Calculated properties

DFT-LDA run on HfO2:Gd (Pca2₁, 6.25% cation-site substitution, 1.56% of O sites vacant for charge balance), (111) film, +2% biaxial strain, Hf30Gd2O63 SQS cell, homogeneous polarization switching via the tetragonal phase (remark: not checked against measurements; the tetragonal structure is no minimum here, so the path may pass by others) finished: ΔEsw (switching barrier) = 49.7 meV per formula unit, E_reversed − E_initial (dopants fixed in place) = 16.5 meV per formula unit, spontaneous polarization Ps (half the switched charge along c) = 46.9 μC cm⁻²
PW6B95-D3(BJ)//ωB97X-D3(BJ) run on the gas-phase protolysis Al(C2H5)3 + PH3 → Al(C2H5)2(PH2) + C2H6 finished: reaction enthalpy ΔHr (298 K) = -65.7 kJ/mol
HSE06 hybrid DFT run on substitutional N on the O site near the interface of Al2O3 on GaN(0001), interface 1, GaN (0001) (Ga face)/amorphous Al2O3, d = 4.7 Å into the Al2O3, site bonded to 3 Al atoms (remark: one site in one model; this method missed its lab check; includes rebonding) finished: ET,vert(0→-1) − EV(GaN) = 2.67 eV, reorganisation energy released in charge state -1 after vertical charge transition from 0 = 1.63 eV, ΔQ (0/-1) = 9.1 amu^½ Å
r2SCAN meta-GGA run on near-interface C interstitial in nitrided SiO2/4H-SiC on the polar faces, 2.2 Å into the amorphous SiO2 from interface 2, the C face, (000-1), of 4H-SiC against nitrided SiO2, bonded to 1 O + 1 Si at charge +2, bonded to 1 O + 2 Si at charge -2 (remark: one site in one model; shallow levels aren't counted; includes a wider rearrangement of the stack) finished: lowest-formation-energy charge state with the Fermi level at the valence band edge of 4H-SiC = 2 e, thermodynamically stable charge state with the Fermi level at the 4H-SiC CBM = 0.00 e
DFT-LDA run on 8-formula-unit perovskite SrHfO3 cell containing 1 W in place of Hf and 1 vacant Sr site, lowest-energy configuration found, zero stress, space group P1, pseudocubic axes a ≤ b ≤ c, single-domain response at 0 K and constant strain (remark: the same calculation in r2SCAN+rVV10 missed its lab check; the cell is polar, so this may be a frozen ferroelectric's response) finished: mean static relative permittivity = 34.1, total (electronic + ionic) dielectric constant along a = 37.8, static dielectric constant along b = 34.7, static dielectric constant along c = 29.7
r2SCAN+rVV10 run on slab model of the orthorhombic Pca21 Hf0.5Zr0.5O2 (101) surface (free-standing, 8 cation layers), spontaneous polarization along c, Hf and Zr on alternating atomic planes, 2:1 F-for-O exchange, 1 O replaced per 37 Å² of each surface (remark: not checked against measurements; the bare film is only metastable; it may have no barrier to the lower form; only metastable) finished: ionization energy shift with respect to the bare film (referenced to the bulk band edge, average of both faces) = 1.77 eV
r2SCAN meta-GGA run on diffusion of the pair of substitutional Ta and a vacancy on Si sites along the (114)[1-10] symmetric tilt grain boundary in C11b MoSi2 (remark: not checked against measurements; may depend on the cell's width; may be too low, as the bulk's cell is small) finished: migration barrier in the easiest direction minus the bulk's, plus the segregation energy = -2.29 eV
r2SCAN+rVV10//rev-vdW-DF2 run on reaction Ru(EtCp)(dmpd)* → Ru(EtCp)* + dmpd* on Ru(0001) precovered with 7.5 CO per nm², 1.59 nm² cell, dmpd: 2,4-dimethylpentadienyl (remark: the same calculation in rev-vdW-DF2 missed its lab check on clean surfaces' barriers; the barrier may be too high, as the path starts above the reactants' lowest state; DFT didn't follow the whole path) finished: intrinsic activation energy of the surface step, from the adsorbed reactant = 1.64 eV
ωB97M-V/SMD//B3LYP-D4 run on the aqueous cleavage of the Si-H bond of SiH2(SiH3)-H (a cluster model of silicon) by water (helped by NH3), 3 further explicit waters, etchant at 1 mol/L, associative path (remark: this method missed its lab check; the change with temperature is unreliable) finished: activation free energy at 80 °C (largest rise from the reactants or any earlier minimum) = 101.6 kJ/mol, log10(k_Eyring/s⁻¹) per bond at 80 °C with 1 mol/L etchant = -2.2
transition-state theory with Eckart tunneling on PW6B95-D3(BJ)//ωB97X-D3(BJ) run on gas-phase formation of Mo(NH2NH)Br3 and HBr from MoBr4 and N2H4 by protonolysis (remark: the same calculation in ωB97M-V missed its lab check on rates; overstated, as the saddle lies below the reactants) finished: log10(k∞/cm³ molecule⁻¹ s⁻¹) at 100 °C = -13.4, log10(k∞/cm³ molecule⁻¹ s⁻¹) at 200 °C = -13.5, log10(k∞/cm³ molecule⁻¹ s⁻¹) at 300 °C = -13.5, log10(k∞/cm³ molecule⁻¹ s⁻¹) at 400 °C = -13.4
HISS run on oxygen vacancy with an added nitrogen atom near the interface of amorphous Al2O3 deposited on β-Ga2O3(-201), depth in a-Al2O3 = 0.7 Å, relative to interface 2 (remark: one site in one model; a lower structure may be missing; not checked against measurements) finished: nitrogen binding energy (positive when bound, relative to the free atom) for a charge-conserving reaction at q = +2 = 1.15 eV
DFT (PBEsol) run on isolated Al adatom at the A-type step (square microfacet) of Mg(0001) (remark: the adatom is metastable, as it's lower once it enters or rearranges the surface) finished: adsorption energy difference between the foot of the step and the terrace (step minus terrace, negative if the step is favored) = -1.016 eV
PBEsol with a finer k-mesh on r2SCAN+rVV10 geometries run on a shorted capacitor of wurtzite AlN (0001) between Pt(111) electrodes, 8 cation planes thick, fcc Pt strained to fit the film, single domain, with 1/3 O added for each outermost cation at its top interface, polarized away from the top interface (remark: not checked against measurements; an electrode reconstructed; an interface reacted; an electrode reconstructed in the reference capacitor; includes any change in the interface's reconstruction) finished: ΔE vs. stoichiometric interface (ref. O2, 0 K, no correction) = -2.28 eV per O added
DFT (PBEsol) run on a-InGaZnO4 terminated by OH at an areal density of 6.9 nm⁻², band of the Ga-O stretch of OH bonded to Ga (one mode per cell) at the reacting site before the step O-H* + O-SiH3* → (O)2SiH2* + H2 (earlier: SiH3(NiPr2) binds at O-H and loses NiPr2 as HNiPr2), cell covering 1.2 square nanometres (remark: not checked against measurements; one small patch, and a learned potential made the glass; rough, from few k-points) finished: in-plane IR intensity per cell (x + y) = 150 km/mol
r2SCAN meta-GGA run on gallium zinc oxide (amorphous, 5 Ga per 1 Zn), O atom (bonded to 2 Ga and 1 Zn; to 2 Ga and 2 Zn without the defect; 1.98 Å from the defect) at an O vacancy holding one H (charge +1; as H on metal; the missing O was bonded to 3 Ga; nearest metals Ga at 1.9 Å, Ga at 2.0 Å, Ga at 2.1 Å, Ga at 3.0 Å and Ga at 3.5 Å) (remark: not checked against measurements; a learned potential made the glass; without the cell's charged background, about 0.2 eV higher per unit of positive charge; with the core hole its sign may differ) finished: initial-state O 1s core-level shift (CLS) from the mean O binding energy in the defect-free film = 0.59 eV, O 1s BE shift (initial state only, same atom, defective minus pristine) = 0.39 eV
HISS run on beta-gallium oxide (C2/m), Co(Ga), Ga sublattice position coordinated by 6 O atoms, mean separation 2.00 Å, total spin magnetization 2 μB (charge state 0), 3 μB (charge state -1), metastable state of the 0 defect (remark: a lower electronic state was found; the host also self-traps holes; such values missed their lab check) finished: emission FWHM at 0 K for hole capture in charge state -1 = 0.58 eV
harmonic transition-state theory on optB88-vdW//rev-vdW-DF2 run on the reaction SiIN(CH3)2* → SiN(CH3)2* + I* on Si/Ti-terminated C54-TiSi2(131) (axes a < b < c) (remark: the same calculation in rev-vdW-DF2 missed its lab check on barriers) finished: log10(k_rev/s⁻¹) at 300 °C, per site at unit coverages = 5.4
rev-vdW-DF2 run on clean Re(0001), ordered monolayer of the amine C12H27N (R-NH2 → RNH2*, R = dodecyl), molecular coverage 3.81 nm⁻², 1 per periodic cell (remark: this kind of calculation missed its lab check) finished: adlayer thickness from the outermost atom of the uncoated surface to that of the adsorbates, disregarding hydrogen = 12.1 angstrom
DD-PBE0 on HSE06 geometries run on wurtzite aluminum nitride, Hf(Al)-Hf(Al) complex, charge 0, spin 1, about Cs symmetry, nucleus: Al with 4 N at 1.88 to 1.91 Å, 3.04 Å from the atom with the most spin (remark: the ground state is unsure; the isotropic part lacks core polarization) finished: isotropic component of the aluminum-27 hyperfine interaction = 2.74 MHz, ²⁷Al anisotropic hyperfine constant b (A∥ = a + 2b) = 2.25 MHz
r2SCAN meta-GGA run on indium phosphide (F-43m), ordered substitutional alloy with Mn occupying 1/8 of the In sites, In7MnP8 (F-43m), uncharged cell, stretched in the [111] direction with all other strains free to relax finished: relative change in volume ΔV/V0 under 1% tensile strain = 0.5 %, relative change in volume ΔV/V0 under 2.5% tensile strain = 1.2 %, relative change in volume ΔV/V0 under 5% tensile strain = 2.4 %, relative change in volume ΔV/V0 under 7.5% tensile strain = 3.7 %, relative change in volume ΔV/V0 under 10% tensile strain = 5.2 %, relative change in volume ΔV/V0 under 12.5% tensile strain = 7.0 %
DFT (PBEsol) run on clean Mo(110), band of the symmetric C-H stretch of CH3 bonded to three Mo (one mode per cell) at the reacting site before the step Me* → CH2* + H* (earlier: Me is adsorbed alone), cell covering 1.1 square nanometres (remark: not checked against measurements) finished: surface-normal component of the infrared intensity per cell = 0.4 km/mol
r2SCAN+rVV10 run on H-passivated Ge(100)-2×1 surface made up of H–Ge–Ge–H dimers, band of the antisymmetric deformation of CH3 bonded to N (mixed with the antisymmetric deformation of CH3 bonded to C; scissor of CH2 bonded to C and N; the higher in wavenumber of 2 such; 4 modes per cell) at the reacting site after the step Ge-H* + Hf(NEtMe)4 → Ge-Hf(NEtMe)3* + HNEtMe, cell covering 1.3 square nanometres (remark: not checked against measurements; the product may have lower forms) finished: surface-normal component of the infrared intensity per cell = 4.0 km/mol
r2SCAN+rVV10 run on wurtzite GaN with Li on 4.17% of the cation sites and Si on 8.33% of the cation sites, stress-free, one quasi-random Ga42Si4Li2N48 cell, lowest unconstrained path found for polarization reversal in 48 formula units (remark: not checked against measurements) finished: ΔEsw (switching barrier) = 111.1 meV per formula unit
ωB97M-V/SMD//B3LYP-D4 run on aqueous-phase reaction of H3PO4, aided by H3O⁺, with the silicon nitride model compound Si(NHSiH3)(NH2)2-NH2 to break the Si–N bond, with 3 extra water molecules treated explicitly, 1 mol L⁻¹ preassembled etchant, via an associative pathway (remark: this method missed its lab check) finished: ΔEel(separated reactants → reactant complex) = -121.0 kJ/mol, relative electronic energy of TS1 (Si–O bond forming, separated reactants = 0) = -113.6 kJ/mol, Eel(INT1, adduct) − Eel(separated reactants) = -189.2 kJ/mol, Eel(INT2, adduct) − Eel(separated reactants) = -186.6 kJ/mol, TS2 electronic energy (Si-N bond breaks, vs. free reactants) = -144.9 kJ/mol, Eel(product complex) − Eel(separated reactants) = -263.1 kJ/mol
LAK on r2SCAN geometries run on amorphous mixed oxide of indium, gallium and zinc in the atomic proportions 5:1:6, Zn atom (bonded to 4 O; 2.86 Å from the defect) at an O vacancy (charge 0; the missing O was bonded to 2 In and 2 Zn; nearest metals In at 1.6 Å, In at 1.9 Å, Zn at 2.3 Å, Zn at 2.7 Å and Zn at 2.9 Å) (remark: such values missed their lab check; a learned potential made the glass; the sign means little, as η is near 1) finished: nuclear quadrupole coupling constant C_Q of ⁶⁷Zn = -13.1 MHz
DFT (PBEsol) run on SiO2(101) (α-cristobalite, 4.9 single silanols/nm²), band of the bend of OH bonded to Si (mixed with the Si-O stretch of OH bonded to Si; 2 modes per cell) at the reacting site before the step O-SiMe3* + InMe3 → O-InMe2* + SiMe4 (earlier: SiMe3(NMe2) binds at O-H and loses NMe2 as HNMe2), cell covering 1.6 square nanometres (remark: not checked against measurements; rough, from few k-points) finished: in-plane IR intensity per cell (x + y) = 160 km/mol
DD-PBE0 on HSE06 geometries run on alpha-quartz germanium dioxide, Al(Ge)-F(O) complex, charge -1, spin 1/2, about C1 symmetry, nucleus: Al with 3 O at 1.72 to 1.74 Å and 1 F at 1.73 Å, part of the defect, 3.28 Å from the atom with the most spin (remark: this charge is never the stable one; the isotropic part lacks core polarization) finished: isotropic component of the aluminum-27 hyperfine interaction = -0.26 MHz, ²⁷Al anisotropic hyperfine constant b (A∥ = a + 2b) = 0.66 MHz
HISS run on a Si vacancy with added 2 H near the interface of HfO2 on Si(001), 3.1 Å into the Si from interface 1, the upper (001) face of Si against HfO2 (remark: one site in one model; one charge is only metastable; the passivant doesn't stay bonded at the defect; includes a wider rearrangement of the stack; its depth differs with its charge; the same calculation in HSE06 missed its lab check) finished: ε(+3/+2) − E_VBM, Si = 1.46 eV, ε(+2/+1) − E_VBM, Si = -0.36 eV
transition-state theory on rev-vdW-DF2//r2SCAN+rVV10 run on clean GaSb(110) surface, reaction H2Se(g) → SeH* + H* (dissociative adsorption; SeH goes to the Ga atom and H to the Sb atom) at two bonded surface atoms (bare Ga and bare Sb), cell cross-section 1.58 nm² parallel to the surface (remark: r2SCAN+rVV10 missed its lab check on barriers) finished: log₁₀ of the rate of crossing the barrier from the gas, per free site, in s⁻¹, at p = 1 Torr and T = 400 °C = 1.2, log₁₀ of the rate of crossing the barrier from the gas, per free site, in s⁻¹, at p = 1 Torr and T = 550 °C = 1.5, log₁₀ of the rate of crossing the barrier from the gas, per free site, in s⁻¹, at p = 1 Torr and T = 700 °C = 1.6, log10 k (s⁻¹) for barrier crossing from the adsorbed state, 400 °C = 7.1, log10 k (s⁻¹) for barrier crossing from the adsorbed state, 550 °C = 8.2, log10 k (s⁻¹) for barrier crossing from the adsorbed state, 700 °C = 8.9
DFT-LDA run on Al-doped rutile TiO2 with 2 Al replacing Ti and 1 O vacancy per 8 formula units, lowest arrangement found, (101) film strained 50% of the way to the lattice of RuO2, space group P1 (remark: not checked against measurements; the film keeps a shear from its dopants' order) finished: in-plane strain imposed via the basal lattice parameter (positive = tensile) = -0.82 %, in-plane lattice-mismatch strain via c (negative if compressive) = 2.57 %
HSE06 (partly with r2SCAN force constants) + T-matrix and Boltzmann transport run on cubic diamond (carbon), Be(C), 1 × 10^20 defects per cm^3, each with charge +1 and 3 unpaired electrons, no phonon scattering by free carriers (remark: the same calculation in r2SCAN missed its lab check on dopants that give free carriers; leaves out scattering by the defect's spin or reorientation; from a small supercell, whose images affect the defect strongly) finished: mean phonon scattering rate at 4 THz due solely to defect-induced IFC changes = 0.24 ns⁻¹, mean phonon scattering rate at 6 THz due solely to defect-induced IFC changes = 1.3 ns⁻¹, mean phonon scattering rate at 8 THz due solely to defect-induced IFC changes = 4.4 ns⁻¹, mean phonon scattering rate at 12 THz due solely to defect-induced IFC changes = 64 ns⁻¹, mean phonon scattering rate at 16 THz due solely to defect-induced IFC changes = 140 ns⁻¹, mean phonon scattering rate at 24 THz due solely to defect-induced IFC changes = 110 ns⁻¹
r2SCAN on r2SCAN+rVV10 geometries run on 2H-MoS2 (P63/mmc) with Se on 2.08% of the S sites (7.7×10²⁰ cm⁻³), bulk layered crystal, periodic array of neutral dopants, at the undoped r2SCAN+rVV10 lattice, no spin-orbit coupling (remark: not checked against measurements) finished: number of free charge carriers in the host bands per impurity atom = 0.00